DFT results

Crystal & Symmetry & Functional & Result & experiment \\
\hline
Rh5Mo4V & Pmmm & r²SCAN & mean atomic volume 14.3 A^3/atom & - \\
Te2Br & Pnma & r²SCAN+rVV10 & incompressibility 22 GPa & - \\
NpSc2Cs3S6 & C2/m & r²SCAN+rVV10 shifted to the HSE06 gap & computed absorption onset relative to the band gap 0.08 eV; optical absorption edge at 10 μm⁻¹ (direct transitions only) 2.17 eV; linear absorption coefficient (direct transitions, 589 nm) 8.4 per μm; ideal PCE at 0.5 μm absorber thickness (direct transitions only) 28.1 % & - \\
Cu2GeSe3 & Cc & HSE06 + spin-orbit coupling & electron effective mass along the lightest direction 0.075 m₀; electron effective mass along the heaviest direction 0.11 m₀; electron effective mass m_n* (density of states) 0.087 m₀; effective density of states in the conduction band at room temperature 6.4e+17 cm⁻³; effective mass of holes 0.39 m₀; hole effective mass along the lightest direction 0.16 m₀ & Cu2GeSe3 (Imm2): hole mass 0.4 m_e \\
ordered Ba0.25Ca0.75Zn & P4/mmm & r²SCAN & unsigned quadrupole coupling constant (QCC) of Zn 4.11 MHz; maximum zinc nuclear quadrupole resonance (NQR) frequency 1.16 MHz & - \\
Ga2Ni8Sb & C2/m & r²SCAN & electronic DOS at the Fermi energy 0.81 per eV per atom & - \\
C16H10F8I2O3S & P-1 & r²SCAN+rVV10 & mean atomic volume 11.8 A^3/atom & - \\
RbCdPdBr6 & C2 & r²SCAN+rVV10 shifted to the HSE06 gap & static index of refraction (electronic only) 2.06; electronic dielectric constant 4.22; refractive index at a wavelength of 589 nm 2.24; double refraction at long wavelengths 0.111; birefringence Δn at 589 nm 0.131; optical absorption edge at 1 μm⁻¹ (direct transitions only) 1.67 eV & - \\
ZnPtTi & P63/mmc & r²SCAN & average Bader charge of Ti 1.35 e; average Bader charge of Pt -1.52 e; average Bader charge of Zn 0.17 e & - \\
SrCa2AuN & P4/mmm & r²SCAN & zz component of the Sr electric-field-gradient tensor in its principal axis system -18.8 ×10²¹ V/m²; asymmetry parameter of the electric field gradient at Sr 0.00; unsigned quadrupole coupling constant (QCC) of Sr 139 MHz; maximum strontium nuclear quadrupole resonance (NQR) frequency 23.2 MHz; zz component of the Ca electric-field-gradient tensor in its principal axis system -11.3 ×10²¹ V/m²; asymmetry parameter of the electric field gradient at Ca 0.10 & - \\
C7H5ClN2O & P21/c & r²SCAN+rVV10 & E_form -0.16 eV atom⁻¹ & - \\
Au3Rh2Zr3 & P-62m & r²SCAN & density of states at the Fermi energy including spin-orbit interaction 0.58 per eV per atom & - \\